Crystal	Symmetry	System	Functional	Result
trigonal V₆PN₂	P3̄1m	P3̄1m ordering, 33% unlike pairs	PET-OMat-S (machine-learned potential)	volume 11.9 Å³ per atom
hexagonal Ir₃Ti₃GeSi₂	P6̄2m	at p = 12 GPa	LDA	density of states within about 0.2 eV of the Fermi level 0.672 states/eV per atom
Bi₂S₃ (bismuth sulfide)	-	isolated sheet, fixed Bi₂Se₃ cell	PBE	ionization energy 6.55 eV
MoRe2O9	P4/mmm	+2% biaxial strain in the (100) plane	PBE	energy relative to the unstrained cell 19.64 meV/atom; mean in-plane stress, positive in tension 11.01 GPa